DFT results

Within PBEsol, Sr2SnRuO6 (space group I4/m, #87) is found to have a net magnetic moment of 0.20 μB per atom.
LaScMn$_{2}$O$_{6}$ (lanthanum scandium manganese oxide) (space group P$\bar{3}$m1) (in the LuScMn$_{2}$O$_{6}$ lattice) was studied in PBEsol, where its net magnetic moment equals 0.77 μB per atom.
Within rVV10, TiFeCl$_{6}$ (titanium iron chloride) (space group R3) is found to have a net magnetic moment of 0.50 μB per atom.
Fe$_{3}$Co$_{2}$Pt intermetallic (space group P$\bar{3}$m1) was studied in PBE, where its net magnetic moment equals 2.10 μB per atom.
Cr$_{2}$PCl (space group P4mm) was studied in LDA (remark: doubtful: the cell isn't fully relaxed), where its net magnetic moment equals 0.00 μB per atom.
Within PBE+U, BaGd$_{2}$MnO$_{5}$ (barium gadolinium manganese oxide) (space group P4/mbm) is found to have a net magnetic moment of 0.00 μB per atom.
Within r2SCAN, MnCl$_{2}$ (manganese chloride) (space group C2/m) ((001) in-plane biaxial strain of +2.4%) is found to have a net magnetic moment of 0.00 μB per atom.
Within LDA, MnAl intermetallic (space group P4/mmm) is found to have a net magnetic moment of 1.07 μB per atom.
high-temperature Ti$_{3}$Na$_{2}$Cl$_{8}$ was studied in r²SCAN+rVV10, where its net magnetic moment equals 0.46 μB per atom.
As measured, unstrained CoFe (Pm-3m) has a saturation moment per atom of 2.42 μB (ordered alloy). CoFe intermetallic (space group Cmmm) ([100] axis strained uniaxially by +1.5%) was studied in PBEsol, where its net magnetic moment equals 2.17 μB per atom.
YMoSe3 (space group P3m1) (+1.5% uniaxial strain along [11-20]) was studied in LDA, where its net magnetic moment equals 0.00 μB per atom.
Lu$_{2}$VCrO$_{6}$ (lutetium vanadium chromium oxide) (space group P4/mmm) was studied in PBEsol, where its net magnetic moment equals 0.42 μB per atom.